Formula & Symmetry & System & Functional & Remark & γ$_{surf}$ [J/m2] & observed \\
\hline
CdFeNa$_{2}$As$_{2}$ & P$\bar{4}$m2, no. 115 & (001) surface, t$_{film}$ = 7.2 Å & SevenNet-0 (machine-learned potential) & - & 0.2 & - \\
rock-salt InP & Fm-3m & (110) surface, 3.9 Å film & DFT-PBEsol & doubtful: it includes the strain energy of another functional's geometry & 0.6 & InP (F-43m): surface energy = 0.86 J/m² (single crystal, (110) face, indentation bend fracture) \\
CoPd & P-6m2 & (11-20) surface, 5.3 Å film & DFT-PBEsol & - & 2.1 & - \\
ZrGeO4 & I41/a & (001) surface, 10.5 Å film & PET-OMat-S (machine-learned potential) & - & 0.8 & - \\
wurtzite AlN & - & (10$\bar{1}$0) surface, t$_{film}$ = 10.8 Å & DFT-PBEsol & - & 2.3 & - \\
K$_{3}$P & P6$_{3}$/mmc, no. 194 & (0001) surface, t$_{film}$ = 5.1 Å & PW91 & doubtful: it includes the strain energy of another functional's geometry & 0.2 & - \\
rutile GeO2 & P42/mnm & (100) surface, 4.5 Å film & DFT-PBE & - & 0.8 & - \\
AlSc2N3 & Immm & (001) surface, 9.2 Å film & revPBE & doubtful: it includes the strain energy of another functional's geometry & 2.5 & - \\
InAgTe$_{2}$ & R3m, no. 160 & (11$\bar{2}$0) surface, t$_{film}$ = 4.4 Å & revPBE & doubtful: it includes the strain energy of another functional's geometry & 0.0 & - \\
Hg4ZnTe5 & Imm2 & (100) surface, 4.5 Å film & PET-OMat-S+D3(BJ) (machine-learned potential) & - & 0.3 & - \\
Pt2GeSi & Pmn21 & (100) surface, 5.5 Å film & CHGNet 0.3.0 (machine-learned potential) & - & 0.7 & - \\
chalcostibite CuSbS$_{2}$ & - & (100) surface, t$_{film}$ = 6.0 Å & DFT-PBEsol & - & 0.5 & - \\
InNaSeTe & C2/m, no. 12 & (100) surface, t$_{film}$ = 4.0 Å & DFT-PBEsol & - & 0.2 & - \\
Ga$_{4}$InAlP$_{4}$As$_{2}$ & Cm, no. 8 & (010) surface, t$_{film}$ = 17.8 Å & PET-MAD-S 1.6 (machine-learned potential) & - & 0.8 & - \\
orthorhombic PtSi & Pnma & (100) surface, 11.1 Å film & DFT-PBE & doubtful: it includes the strain energy of another functional's geometry & 1.4 & - \\
orthorhombic FeTe$_{2}$ & - & (001) surface, t$_{film}$ = 7.8 Å & DFT-PBEsol & doubtful: it includes the strain energy of another functional's geometry & 1.2 & - \\
TiPtSi & F-43m & (110) surface, 4.2 Å film & revPBE & doubtful: it includes the strain energy of another functional's geometry & 1.8 & - \\
CrCuS$_{2}$ & R3m, no. 160 & (11$\bar{2}$0) surface, t$_{film}$ = 5.2 Å & DFT-PBEsol & - & 0.8 & - \\
Ga$_{3}$Al$_{3}$As$_{4}$Sb$_{2}$ & Cm, no. 8 & (010) surface, t$_{film}$ = 18.8 Å & DFT-r2SCAN & - & 0.8 & - \\
beta-Ga2Se3 & Cc & (010) surface, 5.8 Å film & PET-OMAD-S (machine-learned potential) & - & 0.4 & - \\
Al$_{2}$La$_{2}$I & P6$_{3}$/mmc, no. 194 & (11$\bar{2}$0) surface, t$_{film}$ = 6.5 Å & PET-OMAD-S (machine-learned potential) & - & 0.8 & - \\
SnSi$_{2}$CGe$_{2}$ & Cm, no. 8 & (010) surface, t$_{film}$ = 5.5 Å & PET-MAD-S 1.6 (machine-learned potential) & - & 1.0 & - \\
α-SrSi$_{2}$ & - & (001) surface, t$_{film}$ = 8.2 Å & DFT-r2SCAN & - & 0.9 & - \\
TlIn2P3 & P3m1 & (11-20) surface, 4.2 Å film & MACE-MPA-0 (machine-learned potential) & - & 0.4 & - \\
BiSb & R3m, no. 160 & (11$\bar{2}$0) surface, t$_{film}$ = 11.2 Å & DFT-PBE & - & 0.4 & - \\
IrCu2Al3 & Cmmm & (100) surface, 6.3 Å film & DFT-PBE & doubtful: it includes the strain energy of another functional's geometry & 1.2 & - \\
Mo$_{5}$Nb & Cmmm, no. 65 & (010) surface, t$_{film}$ = 6.7 Å & DFT-PBEsol & doubtful: it includes the strain energy of another functional's geometry & 3.2 & - \\
B20 CoSi & P213 & (001) surface, 8.8 Å film & PET-OMat-S (machine-learned potential) & - & 1.9 & - \\
delafossite InCuO$_{2}$ & - & (10$\bar{1}$0) surface, t$_{film}$ = 5.8 Å & PBE+D3(BJ) & doubtful: it includes the strain energy of another functional's geometry & 1.4 & - \\
CoTa$_{2}$ & I4/mcm, no. 140 & (101) surface, t$_{film}$ = 7.7 Å & PET-OMat-S (machine-learned potential) & - & 2.6 & - \\
NbTa$_{2}$Si$_{6}$ & C222, no. 21 & (001) surface, t$_{film}$ = 13.1 Å & DFT-r2SCAN & doubtful: it includes the strain energy of another functional's geometry & 2.5 & - \\
rhombohedral Bi & R-3m & (11-20) surface, 6.9 Å film & DFT-PBE & - & 0.4 & Bi (phase not stated): mean surface energy = 0.521 J/m² (512 K, in vacuum or argon) \\